First-principles data

Crystal & Space group & Theory & Result \\
\hline
alpha-B2O3 & P3121 & r²SCAN & single-crystal elastic constant C11 173 GPa; single-crystal elastic constant C12 45.8 GPa; single-crystal elastic constant C13 11.0 GPa; single-crystal elastic constant C33 59.0 GPa; single-crystal elastic constant C44 47.7 GPa; single-crystal elastic constant C14 -13.8 GPa \\
Fe$_{5}$PtRh$_{4}$ & P4/mmm, No. 123 & r²SCAN & elastic shear modulus 57.2 GPa; Young's modulus 157 GPa; Poisson's ratio 0.38; mass per unit volume 10.9 g/cm^3; B 211 GPa; universal anisotropy index A^U 4.5 \\
AlMg$_{2}$Ni$_{2}$ & Immm, No. 71 & r²SCAN & imaginary part of the interband dielectric function at 3 eV 12; imaginary part of the interband dielectric function at 5 eV 4.8 \\
Sc8CO3N3 & R-3m & r²SCAN & main component V$_{zz}$ of the EFG tensor at N -0.68 ×10²¹ V/m²; EFG asymmetry parameter η at the N site 0.86; unsigned quadrupole coupling constant (QCC) of N 0.335 MHz; frequency of the uppermost N NQR line 0.323 MHz \\
MnTi4(PO4)6 & R-3 & HSE06 & theoretical E$_{gap}$ 4.1 eV \\
CoO$_{6}$Pb$_{2}$Pu & C2/m, No. 12 & r2SCAN+U & magnetic polarization J 0.42 T \\
Mo$_{3}$O$_{14}$P$_{2}$Sr & P2$_{1}$/m, No. 11 & r2SCAN+U & m$_{e}$* along b 49 m_0 \\
CuGdO$_{3}$ & Pnma, No. 62 & r²SCAN & maximum spin moment within an atomic sphere 6.88 μB; ΔE (lowest non-altermagnetic order minus lowest altermagnetic order) -0.9 meV per magnetic atom \\
Ga$_{3}$Tb & Pm$\bar{3}$m, No. 221 & r²SCAN & electronic density of states at the Fermi level N(E$_{F}$) 0.42 per eV per atom \\
CaNiO$_{8}$S$_{2}$ & C2/m, No. 12 & r2SCAN+U & K$_{0}$ 70 GPa \\
C$_{4}$MoNTi$_{4}$ & R$\bar{3}$m, No. 166 & r²SCAN & N 2p orbital occupancy per atom 4.2; nitrogen 2p band centre (filled states only, Fermi level at zero) -5.08 eV \\
ClSeZr & Pmmn, No. 59 & HSE06 & theoretical E$_{gap}$ 0.0 eV \\